Calculations on an In atom (bonded to 6 O; 2.68 Å from the defect) at interstitial H (charge +1; as a hydroxyl; nearest metals In at 2.6 Å, In at 2.7 Å, In at 2.8 Å, Ga at 2.8 Å and Zn at 2.9 Å) in amorphous InGaZnO4 (cooled at 270 K/ps) with r2SCAN (remark: such values missed their lab check, which had only other elements; a learned potential made the glass; includes a lasting rearrangement of the glass) yield a QCC C_Q for In-115 of 201 MHz and a quadrupolar asymmetry of 0.57.

With rev-vdW-DF2//r²SCAN+rVV10, we obtain for the reaction O-H* + SiMe3Cl → O-SiMe3* + HCl (first ligand exchange) on amorphous SiO2 with 4.1 OH per nm² (1.45 nm² cell) (remark: r2SCAN+rVV10 missed its lab check on barriers; one patch of a glass that a learned potential made; the reference surface relaxed to a lower form) an activation energy from the adsorbed state of 1.29 eV, an E$_{TS}$ relative to separated reactants of 0.48 eV, a reverse reaction barrier relative to the adsorbed product state of 0.99 eV and an overall activation energy, largest rise from any state to a later one, with desorption included of 1.29 eV.